{"compound": "MgZn2Se3", "space_group": "No. 156", "method": "HSE", "calculated direct gap E_g,dir [eV]": 2.646}
{"compound": "BaSnS2", "space_group": "No. 14", "system": "(010) face, film 12.1 angstroms in thickness", "method": "GGA-PBEsol", "calculated direct gap E_g,dir [eV]": 1.812, "experimental value": "bulk BaSnS2 (monoclinic, P21/c): band gap = 2.4 eV"}
{"compound": "Ag3AuS2", "space_group": "No. 155", "method": "HSE06@PBE", "calculated direct gap E_g,dir [eV]": 2.476}
{"compound": "InAl4P5", "space_group": "R3m", "system": "(11-20) surface, 3.9 Å film", "method": "PBE+D3(BJ)", "calculated direct gap E_g,dir [eV]": 2.289}